First-principles data

At the r2SCAN level, the Nb-W compound Nb₃W in #225 shows a bulk modulus B of 208 GPa.
At the r2SCAN+U level, sodium gallium tungsten oxide (NaGaW₂O₈) in #13 shows a bulk modulus B of 105 GPa.
According to r2SCAN, strontium aluminum molybdenum oxide (Sr₄Al₆MoO₁₆) in #119 has a bulk modulus B of 94 GPa.
At the r2SCAN+rVV10 level, calcium cobalt boride (CaCoB) in #129 shows a bulk modulus B of 64 GPa.
At the r2SCAN+rVV10 level, rubidium sodium holmium bromide (RbNa₂HoBr₆) in #5 shows a bulk modulus B of 12 GPa.
According to r2SCAN, BiCuPdSe3 in P212121 has a bulk modulus B of 47 GPa.
According to r2SCAN+rVV10, Hf₃CS₃ in #11 has a bulk modulus B of 105 GPa.
At the r2SCAN+rVV10 level, the Ca-Hf-Pt compound CaHfPt in #129 shows a bulk modulus B of 76 GPa.